Computed values

| Compound | System | Functional | Remark | Result |
|---|---|---|---|---|
| reaction [TeO(OH)5]⁻ + C3H4O4 ⇌ [Te(C3H2O4)(OH)5]⁻ + H2O in aqueous solution | ligand, in any protonation state: malonate | ωB97M-V/SMD//B3LYP-D4 with 12 explicit outer waters | not checked against measurements, and ωB97M-V/SMD's mean absolute error on binding constants is 1.8 log units | log10 of the equilibrium constant at 25 °C -0.7; standard Gibbs energy of reaction at 25 °C 4.0 kJ/mol |
| amorphous SiO2 with 4.1 OH per nm² | reaction O-H* + RuO4 → O-RuO3(OH)* at a full inhibitor layer of 2,2,6,6-tetramethyl-3,5-heptanedione (enol) (bound by Hthd + OH* → C11H19O2* + H2O; 1.4 per nm²), less one molecule per cell,, 1.45 nm² cell, gas at 10 Pa | transition-state theory on r2SCAN+rVV10 | not checked against measurements; one patch of a glass that a learned potential made; the slab has a lower form; with estimated vibrations | log10 of the prefactor of the reaction from the adsorbed state in s⁻¹ (250 °C) 11.2; log10 of the rate constant of the reaction from the adsorbed state in s⁻¹ (250 °C) 0.4 |
| gaseous RuH(CO)4 | name: tetracarbonylhydridoruthenium | ωB97M-V//ωB97X-D3(BJ) | - | Ru 4d share of the orbital emptied by vertical ionization 38 %; C 2p share of the orbital emptied by vertical ionization 26 %; O 2p share of the orbital emptied by vertical ionization 12 %; C 2s share of the orbital emptied by vertical ionization 12 %; share of the orbital emptied by vertical ionization that lies outside the free atoms' occupied shells 7 %; root-mean-square radius of the orbital emptied by vertical ionization 1.8 Å |
| the gas-phase dissociative electron attachment e⁻ + AlCl2(SH) → AlCl2 + SH⁻ | - | r2SCAN-D4//ωB97X-D3(BJ) | not checked against measurements | thermochemical threshold energy at 0 K 1.65 eV |
| freestanding (011)-oriented ZrO2 thin film 12 cation layers thick, cut from the ferroelectric orthorhombic Pca2_1 phase | polar axis c, with 3 H2O taken up on each face and 1 × (H⁺ taken off on the positive face and H⁺ added on the negative face) per 38 Å² cell | r2SCAN+rVV10 | not checked against measurements | mean bond length of H2O bound to 1 cation (at the polarization's positive face) 2.20 Å; mean Bader charge of H2O bound to 1 cation (at the polarization's positive face) 0.00 e |
| bare, unpassivated (110) RuAl | surface Ru atom (bonded to 6 Al and 4 Ru, and to F and Si of the adsorbate; level with the adsorbate-free surface's top heavy atom) beside intact adsorbed SiF4, coverage 1.00 per nm² | r2SCAN ΔSCF on r2SCAN+rVV10 geometries | its lab check passed, but had no case like this; partly dissociated, with a bond stretched by over 18%; its calibration, in a metal, may not carry over; at best metastable, as a reacted form is lower | core-level Ru 3d5/2 binding energy (from the Fermi level, calibrated to one measured line) 278.56 eV |
| stack of pseudomorphic Si0.75Ge0.25 on Si(001) | interface 1 | HSE06 | this method missed its lab check | valence band offset (VBM of Si0.75Ge0.25 less that of Si) 0.26 eV |
| the gas-phase abstraction CuCl + SiCl3 → Cu + SiCl4 | - | PW6B95-D3(BJ)//ωB97X-D3(BJ) | the same calculation in ωB97M-V missed its lab check on transition metals' reaction enthalpies | reaction enthalpy at 298 K -94.6 kJ/mol |